Calculated properties

According to r2SCAN meta-GGA, Ni3Be2Si2 [R-3m] has a density of 5.69 g/cm³, an energy above competing phases of 14 meV/atom, a cohesive energy of 4.86 eV/atom and a states at Fermi level of 0.27 per eV per atom.
According to GW (G₀W₀@r2SCAN), monoclinic Ca5P8 [No. 12] has a computed band gap of 2.14 eV.
According to HSE06 hybrid DFT, monoclinic LiCuZrS3 [No. 8] has a computed least direct gap of 2.31 eV.
According to r2SCAN, from the Fermi surface, trigonal LiMnSe2 [No. 164] has a mean plasma frequency of 2.73 eV.
At the HSE06 hybrid DFT level, trigonal CaMg2F6 [No. 162] shows a computed least direct gap of 9.64 eV.
At the r2SCAN+U level, tetragonal Li3UF6 [No. 99] shows an energy of formation of -3.43 eV/atom.
At the r2SCAN meta-GGA level, NbPdZn2 [Fm-3m] shows a largest atomic moment of 0.59 μB, a magnetisation of 0.00 T, a size of the spin polarisation at Fermi level of 0.0 % and a lead of parallel spins over the best other order of -6 meV per magnetic atom.
According to r2SCAN meta-GGA, tetragonal Mn3Fe6Al3C2 [No. 123] has an energy of formation of -0.07 eV/atom.
According to r2SCANh, triclinic In3Al3Si5O16 [No. 1] has a volume of 15.5 Å³/atom.
According to r2SCAN meta-GGA, orthorhombic KBaVO4 [No. 62] has a computed band gap of 4.41 eV.
According to r2SCAN meta-GGA, IrSb [P63/mmc] has an energy of formation of -0.23 eV/atom.
According to r2SCAN meta-GGA, tetragonal Tl2PbSe3 [No. 139] has a density of 8.37 g/cm³, an energy above competing phases of 39 meV/atom, a cohesive energy of 2.87 eV/atom and a states at Fermi level of 0.37 per eV per atom.